Computed values

[PBE0-D3(BJ) on r2SCAN+rVV10 geometries] OSG network (SiCOH) of composition Si₂₇C₁₈O₄₅H₅₄ with 1.5 silicon atoms per CH3 group, one Kr atom, lowest-energy solute site in one amorphous cell, centred 2.77 Å from the nearest atom of the solute-free host, minimum solute–host separation r(Kr–H) = 2.90 Å (remark: not checked against measurements; the glass is a bond-switching model): solution energy (relative to the free gas, negative if bound) = -0.24 eV
[r²SCAN] TiAl₃ (I4/mmm, #139), H at a vacancy trap on the Ti sublattice, H with 1 Ti and 3 Al neighbors: shortest H-Ti interatomic distance = 1.87 Å, shortest H-Al interatomic distance = 1.87 Å, separation between H and the nearest non-vacant Al site of the ideal lattice = 1.75 Å, separation between the hydrogen atom and the closest vacant titanium lattice site = 2.0 Å
[LAK on r2SCAN geometries] a-In–Ga–Zn–O with cation ratio In:Ga:Zn = 10:1:1, O atom (bonded to 4 In; 2.50 Å from the defect) at an O vacancy (charge +2; the missing O was bonded to 4 In; nearest metals In at 2.1 Å, In at 2.3 Å, In at 2.7 Å, In at 2.9 Å and In at 3.2 Å) (remark: such values missed their lab check; a learned potential made the glass): ¹⁷O quadrupole coupling C_Q (eQV_zz/h) = -1.39 MHz
[r2SCAN with HSE06 band edges] zircon-type ZrSiO₄, As atom occupying a Si lattice site (AsSi), dopant-favourable growth limit, (Δμ_As, Δμ_Si) = (-0.79, -6.15) eV with respect to the elements (remark: not checked against measurements): defect formation energy at the valence band maximum (q = +1) = -2.81 eV, defect formation energy at the valence band maximum (q = 0) = 1.74 eV, defect formation energy at the valence band maximum (q = -1) = 5.67 eV, defect formation energy at mid-gap = 0.42 eV
[LAK + Boltzmann transport with a constant relaxation time] V₅SiB₂ T2 phase, r²SCAN geometry (remark: the same calculation in r2SCAN missed its lab check on Hall coefficients for a constant mean free path): weak-field ordinary Hall coefficient at 295 K with the magnetic field along the a axis = 4.34 ×10⁻¹⁰ m³/C, ordinary weak-field Hall coefficient at 295 K with the field along the c axis (negative for electron-like carriers) = 7.88 ×10⁻¹⁰ m³/C, direction-averaged initial slope dρ_H/dB of the ordinary Hall resistivity at 295 K (negative if electron-like) = 5.52 ×10⁻¹⁰ m³/C
[TASK on r2SCAN geometries] F-43m GaAs with [Te_As] = 1.4×10²¹ cm⁻³ (6.25% of As sites), neutral dopants in a periodic supercell, undoped r2SCAN lattice parameters, without SOC (remark: the same calculation in HSE06 missed its lab check): calculated host band gap change from the same number of free electrons alone (jellium countercharge, no dopant atoms) = -0.020 eV
[r2SCAN+rVV10] clean (0001) facet of Ru, reaction Hf(NMe2)4 → C8H23HfN4* + H* (by C-H scission; Hf(NMe2)4 = tetrakis(dimethylamido)hafnium) at a full inhibitor layer of trichloro(propyl)silane (bound by Si(nPr)Cl3 → SiC3H7Cl* + 2 Cl*; 1.3 per nm²), less one molecule per cell,, 1.57 nm² surface unit cell (remark: not checked against measurements; the inhibitors move aside, over an unknown barrier): transition-state energy referenced to the reactants at infinite separation = -3.56 eV, ΔE‡ (from the adsorbed state) = 0.49 eV, increase in TS energy caused by the inhibitor, relative to the uninhibited surface, each at its best site = 0.01 eV, reaction energy to the adsorbed products, relative to the separated reactants = -4.51 eV
[r2SCAN ΔSCF on r2SCAN+rVV10 geometries] uncovered (110) face of tungsten, C atom (bonded to H and 2 N) of intact adsorbed 1,2,4-triazole, areal coverage of 0.88 per square nanometer (remark: its lab check passed, but had no case like this): C 1s core-electron binding energy (CEBE) from E_F on a scale anchored to one measured line = 285.78 eV
[r²SCAN] Al3Nb (I4/mmm), W on Al's site, the 2b Al site, D022 structure (remark: not checked against measurements; it's magnetic in only some functionals): formation energy relative to the most stable W site in the extreme Al-rich limit, where a native defect has zero formation energy = 4.36 eV, formation energy relative to the most stable W site in the extreme Nb-rich limit, where a native defect has zero formation energy = 0.00 eV, formation energy relative to the most stable W site, at the midpoint of the chemical potential range = 2.17 eV
[rev-vdW-DF2] ligand dissociation step Al(CH₃CH(CH₂)CH₃)Cl_ads → AlCl_ads + CH₃CH(CH₂)CH₃_ads on the Al-terminated RuAl(100) slab (remark: this method puts whole depositions too far uphill): ΔE_r (each adsorbed species calculated separately) = 0.30 eV
[HSE] m-HfO₂, N-F pair (N_O–Fᵢ), charge -1, spin 1/2, on the O site with 3 Hf at a mean 2.08 Å, about C1 symmetry, nucleus: O with 4 Hf at 2.12 to 2.29 Å, 2.65 Å from the atom with the most spin (remark: this charge is never the stable one): ¹⁷O A-tensor eigenvalue of smallest magnitude = -9.20 MHz, intermediate-magnitude principal value of the ¹⁷O hyperfine tensor = -9.33 MHz, oxygen-17 hyperfine interaction tensor eigenvalue farthest from zero = -20.5 MHz, A_iso^core(¹⁷O) = 2.69 MHz
[harmonic transition-state theory on optB88-vdW//rev-vdW-DF2] the reaction SiBr2(CH3)2* → SiBr2CH3* + CH3* on Mo(110) (remark: the same calculation in rev-vdW-DF2 missed its lab check on barriers; the path may rise further; only an estimate, as no saddle converged; further bonds break past the saddle): decadic logarithm of the forward rate coefficient in s⁻¹ at 200 °C = 10.8, decadic logarithm of the forward rate coefficient in s⁻¹ at 300 °C = 11.1, decadic logarithm of the forward rate coefficient in s⁻¹ at 400 °C = 11.3, log10 of the reverse rate constant in s⁻¹ at 300 °C, per site at unit coverages = 9.5, log10 of the reaction probability per gas-surface collision at 300 °C = 0.0
[r2SCAN-D4/SMD//B3LYP-D4 with 12 explicit outer waters] aqueous half-reaction [VOCl(OH)(H2O)3]⁺ + e⁻ ⇌ [VOCl(OH)(H2O)2] + H2O (remark: the method's mean absolute error on like measurements is 0.30 V): standard electrode potential vs SHE = 0.76 V
[r2SCAN-D4//ωB97X-D3(BJ)] AlCl⁻ + CF₃ channel of dissociative attachment to Al(CF₃)Cl in the gas phase (remark: not checked against measurements): minimum energy thermochemically required for the reaction at 0 K = 1.08 eV
[GGA-PBEsol] polar orthorhombic (Pca21) Hf0.5Zr0.5O2, (011) film at -2% biaxial strain, one quasi-random Hf16Zr16O64 cell (remark: not checked against measurements): average low-frequency dielectric constant at constant strain = 23.2, through-thickness static dielectric constant at fixed strain = 25.1, mean electronic dielectric constant = 5.34, clamped static relative permittivity along a (long axis) = 19.9, constant-strain static dielectric constant, b-axis component = 25.8, static dielectric constant along the polar c axis at fixed strain = 23.8
[r2SCAN+rVV10] a 5-layer stack of WSe2 in AbA CaC AbA CaC AcA stacking, sites lettered from the bottom, anions in capitals (remark: not checked against measurements): layer-layer binding energy per vdW interface = 22.04 meV/Å^2, ΔV (top vacuum − bottom vacuum) = 48.0 mV, vertical 2D polarization (up is positive) = 0.425 pC/m
[transition-state theory on HSE06-D3(BJ)//r2SCAN+rVV10] amorphous Al2O3 with 7.2 OH per nm², trimethylindium adsorbed, 1.11 nm² cell, gas at 10 Pa (remark: not checked against measurements; includes a surface proton's move; one patch of a glass that a learned potential made; the slab has a lower form): log10 θ_eq of the intact molecule at 250 °C, neglecting reactions = -1.8
[PBEsol + non-self-consistent spin-orbit coupling on rescaled r2SCAN geometries] Nb (Im3̄m, #229), substrate-free layer, 1.88 nm thick, parallel to the (110) plane, number of atomic layers: 8, T: 300 K, transport axis: [001] (remark: not checked against measurements): Sharvin conductance per width G_Sh/W at a Fermi-level offset of -0.2 eV = 45.9 G₀/nm, Sharvin conductance per width G_Sh/W at a Fermi-level offset of -0.1 eV = 42.4 G₀/nm, Sharvin conductance per width G_Sh/W at a Fermi-level offset of +0.1 eV = 39.0 G₀/nm, Sharvin conductance per width G_Sh/W at a Fermi-level offset of +0.2 eV = 36.3 G₀/nm
[CCSD(T)//ωB97X-D3(BJ)] gas-phase dissociative ionization e⁻ + GaMeCl2 → GaMeCl⁺ + Cl + 2 e⁻ (remark: not checked against measurements): minimum energy thermochemically required for the reaction at 0 K = 11.40 eV
[ωB97M-V/SMD//B3LYP-D4] transition state in the aqueous cleavage of the Ge-H bond of GeH(GeH3)2-H (a cluster model of germanium) by F⁻, 3 further explicit waters, etchant at 1 mol/L, direct path with no adduct; at this point: Ge-F forms, Ge-H breaks and H transfer: Ge-H WBO (bond to leaving group) = 0.21, partial charge on the central Ge from IAO population analysis = 0.53 e, IAO atomic charge on the departing H atom = -0.25 e, Wiberg index of the developing Ge···F bond = 0.45
[optB88-vdW//rev-vdW-DF2] CHCHCHCHCHCHCC(ads) → CHCHCHCC(ads) + CHCHCH(ads) on Cu(111) (remark: not checked against measurements): ΔE_r (each adsorbed species calculated separately) = 1.23 eV
[CCSD(T)//ωB97X-D3(BJ)] the gas-phase dissociation ReCl3 → ReCl2 + Cl (remark: not checked against measurements): bond dissociation energy D_0 = 3.14 eV
[LAK] YRhSn (P6̄2m, #189), r²SCAN geometry: product of bulk resistivity and electron mean free path for current along a, with constant mean free path = 27.1 ×10⁻¹⁶ Ω m², ρ₀λ product along c (constant mean free path approximation) = 13.3 ×10⁻¹⁶ Ω m², ratio λ/⟨σ⟩ of mean free path to direction-averaged conductivity (constant λ) = 20.1 ×10⁻¹⁶ Ω m²
[GGA-PBEsol] Mo₂N (I4₁/amd, #141), random distribution of Cl on the N sublattice, 36% of N sites, equivalent to 12.0 per 100 total lattice sites (remark: the perfect host distorts too; even the perfect host changes shape in PBEsol, so it may not keep this structure; the lattice partly rebuilt itself on relaxing; a cell changed shape, which a film might not allow; not fully relaxed): mass per unit volume = 8.83 g/cm^3, ΔV/V_0 vs. the defect-free crystal with equal site count (uncertainty ≥ 0.5 percentage points) = 12.6 %